Simulation summary

* orthorhombic Ta2MoN5 [Pnma]: r²SCAN formation energy -0.79 eV atom⁻¹
* rhombohedral FrDy2AlO5 [R32]: r²SCAN theoretical density 7.75 g cm⁻³, decomposition energy (negative if stable) 66 meV atom⁻¹
* rhombohedral NiFeAl2S5 [R3m]: r2SCAN+rVV10 formation energy -0.89 eV atom⁻¹
* triclinic GdZn3O4 [P-1]: r²SCAN formation energy -2.12 eV atom⁻¹
* triclinic Hg2MnF6 [P-1]: r2SCAN+U+rVV10 average volume per atom 14.9 Å3/atom
* monoclinic GeMoO4 [P21/c]: r²SCAN theoretical density 6.41 g cm⁻³, decomposition energy (negative if stable) 55 meV atom⁻¹, atomization energy per atom 5.39 eV atom⁻¹
* trigonal Zr2TiO6 [P-31m]: r²SCAN calculated energy gap 2.60 eV
* tetragonal Y2ZnGeO6 [I41/a]: r²SCAN calculated direct gap Eg^dir 3.05 eV
* orthorhombic YCrRu [Imma]: r²SCAN total magnetic moment per atom 0.13 μB/atom
* triclinic V5O6 [P-1]: r²SCAN calculated direct gap Eg^dir 0.40 eV
* rhombohedral InAlO [R-3m]: r²SCAN theoretical density 5.29 g cm⁻³, decomposition energy (negative if stable) 351 meV atom⁻¹, atomization energy per atom 4.43 eV atom⁻¹, DOS at the Fermi level 0.29 per eV per atom
* orthorhombic BaSbS2F [Pnma]: HSE06+D3 formation energy -1.90 eV atom⁻¹
* SrSc2O2 [R-3m]: r²SCAN formation energy -2.36 eV atom⁻¹
* cubic K8Os3Nb5O24 [Pm-3m]: r²SCAN bulk modulus B0 201 GPa
* monoclinic Sr2CoO4 [P21/c]: r²SCAN total magnetic moment per atom 0.00 μB/atom
* YCuGe [P63/mmc]: r2SCAN+rVV10 average volume per atom 18.9 Å3/atom